First-principles data

Bi2Ca (Cmcm, no. 63) / r²SCAN (remark: metallic, and in good metals electrons carry most of the heat) / electronic thermal conductivity at 300 K from the Wiedemann–Franz law (PBEsol): 29.00 W/m-K / Debye average elastic wave velocity (vm): 1.61 km/s / maximum sound velocity over all directions: 3.15 km/s / min. single-crystal sound speed (all directions): 1.14 km/s / polycrystalline specific acoustic impedance ρv_L: 22.4 MRayl / amorphous limit of the lattice thermal conductivity at 300 K from the Cahill model: 0.31 W/m-K